VCr7Fe in Fmm2 by PBEsol => N(E) within ~0.4 eV of EF 1.016 states/eV per atom, DOS spin polarization near EF 11.61 %, highest spin magnetic moment among all atomic sites 0.576 μ_B, mixing energy relative to VCr8 and VFe8 in the I4/mmm structure 44.67 meV per atom
PbMgS2 in R-3m, rhombohedral, (11-20) face, 3.9 Å thick film by r2SCAN+rVV10 => surface energy γ 0.4 J/m^2
FeRu3Zn12 in Amm2 by HSE06 (remark: doubtful: it includes the strain energy of another functional's geometry) => mixing energy relative to RuZn3 and FeZn3 in the I4/mmm structure -43.49 meV per atom
BiSr2SbO2Te3 in Cm, monoclinic by HSE06 => mixing energy relative to Sr2Bi2O2Te3 and Sr2Sb2O2Te3 in the C2/m structure -0.414 meV per atom
Cr4Mo2NbZrC4 in I4mm, tetragonal by LDA (remark: doubtful: it includes the strain energy of another functional's geometry) => formation energy -0.2 eV/atom
ZnLa2Mg in P4/mmm, tetragonal by PBEsol => lowest optical phonon frequency at Γ (imaginary shown as negative) 84.51 cm-1
Sn2ZrHf2Se10 in P-1, triclinic, sulfur substituting for selenium (next to 1 Hf and 2 Sn), 1 in every 20 substituted by HSE06+D3(BJ) (remark: doubtful: it includes the strain energy of another functional's geometry) => energy of substitution -0.3 eV
MnLi2TeO6 in R3, rhombohedral, selenium substituting for tellurium, 1 in every 4 substituted by r2SCAN => cell length a 4.952 angstrom, cell length c 13.01 angstrom, ⟨dNN⟩ (dopant site, 6-fold coordination) 1.833 angstrom, relative change in volume per atom -1.698 %
La2AgAuGa4 in Amm2 by HSE06 => average volume per atom 21 Å³ per atom
Zr4Se3Te5 in Pm, monoclinic, 2D sheet, number of layers: 1 by rVV10 => E_vac − EF 5.0 eV
Ga5Co2La in Immm, orthorhombic by PET-OMat-S (machine-learned potential) => lowest optical phonon frequency at Γ (imaginary shown as negative) 57.54 cm-1
Mn2MoB4 in Immm, orthorhombic by r2SCAN => N(E) within ~0.4 eV of EF 0.334 states/eV per atom, DOS spin polarization near EF -16.51 %, highest spin magnetic moment among all atomic sites 2.283 μ_B
GeSb4S7 in P21/m, monoclinic, phosphorus substituting for sulfur (site 6 of 7), 1 in every 28 substituted by rVV10 => energy of substitution 1.8 eV
Au2Zn2Al in P2/c, neutral Zn vacancy (12-fold site), 30-atom cell by PBEsol => N(E) within ~0.4 eV of EF 0.315 states/eV per atom
Sn6Au2Mn in Immm, orthorhombic, (100) face, 9.0 Å thick film by PBEsol => E_vac − EF 4.3 eV
PtTiSi2 in Pmn21, orthorhombic, germanium substituting for silicon (next to 4 Pt, 3 Si and 3 Ti), 1 in every 16 substituted by r2SCAN+D3(BJ)-ATM => N(E) within ~0.4 eV of EF 0.438 states/eV per atom
Au4PdY in R3m, rhombohedral, cadmium substituting for gold (6-fold site), Cd doping level: 25% by MS0 => N(E) within ~0.4 eV of EF 0.397 states/eV per atom
Sc4S3 in Cmmm, Te substituting for S (site 1 of 2), 1 in 12 by PBEsol => N(E) within ~0.4 eV of EF 0.553 states/eV per atom
Rh6Al2B in Fm-3m, (111) surface, 13.5 Å film by r2SCAN+SOC => surface energy γ 2.0 J/m^2
Ga2CdZnCu2S6 in P1, triclinic by HSEsol => average volume per atom 19 Å³ per atom
Ag5Au5Ba2 in Pmmm, orthorhombic, cesium substituting for barium (next to 12 Ag and 6 Au), 1 in every 4 substituted by r2SCAN => cell length a 4.542 angstrom, cell parameter along the b axis 5.815 angstrom, cell length c 10.30 angstrom, ⟨dNN⟩ (dopant site, 18-fold coordination) 3.640 angstrom, relative change in volume per atom 1.068 %
W5As4, (110) surface slab, approximately 14 Å thick by PBEsol => E_vac − EF 4.2 eV
Zn5MnHf6 in Immm, orthorhombic by HSE06 => calculated band gap 0.0 eV
K2NaLi3Ni2O4 in C222 by HISS (remark: doubtful) => calculated band gap 4.1 eV
NiRh3Ca2 in R-3m, rhombohedral, platinum substituting for nickel, 1 in every 4 substituted by PBEsol+DMFT => largest persistent d-electron local moment in the paramagnet 0.169 μ_B, maximum equal-time d-shell moment 1.140 μ_B
ThKRb3Se4 in P1, triclinic by PBEsol => formation energy -1.3 eV/atom
BaSrAg6In in P3m1 by r2SCAN => average volume per atom 24 Å³ per atom
Mo2W4Hf2Si15As in Amm2, orthorhombic by HSE06 => N(E) within ~0.4 eV of EF 0.220 states/eV per atom
In2Ni4Sr in I4/mcm, tetragonal, (101) face, 13.8 Å thick film by BEEF-vdW => N(E) within ~0.2 eV of EF 0.840 states/eV per atom
ZnCaO2 in Pnma, orthorhombic by DD-r2SCANH => calculated band gap 4.6 eV
Ga4PdPtSc2, (010) surface slab, around 8 Å in thickness, indices relative to the ordered structure's axes, outermost Ga exchanged for Al by PBEsol => E_vac − EF 4.4 eV
tetragonal perovskite TiBaO3 by r2SCAN+rVV10 => calculated largest spacing between adjacent energy levels near the Fermi level 2.223 eV, calculated E_gap (HOMO-LUMO) 2.223 eV; vs experiment: band gap = 3.26 eV (tetragonal, 298 K)